First-principles data

Al2TaNb (No. 65) by SCAN -> formation energy -0.31 eV/atom
Pb5CuY (No. 123) by r2SCAN-L -> volume 27.8 Å³/atom
Mg2Cd3S5 (R-3m), +1% biaxial strain in the (10-10) plane by PET-OMAD-S+D3(BJ) (machine-learned potential) -> energy relative to the unstrained cell 1.698 meV/atom, mean in-plane stress, positive in tension 1.488 GPa
ZrHfS2Te2 (No. 164), +1% biaxial strain parallel to (0001) by LDA -> density of states within about 0.2 eV of the Fermi level 0.316 states/eV per atom, energy relative to the unstrained cell 1.188 meV/atom, mean in-plane stress, positive in tension 1.069 GPa
AlWO4 (No. 12), +1% biaxial strain parallel to (010) by r2SCAN-L -> theoretical smallest direct gap 1.319 eV
AlGaY3N5 (No. 160) by HSE06 -> theoretical smallest direct gap 2.536 eV
TiHfSi (No. 139) by r2SCAN -> volume 17.1 Å³/atom
Sc2Ba3O7 (No. 139) by PBEsol -> lowest optical phonon at the zone centre (negative if imaginary) 65.63 cm⁻¹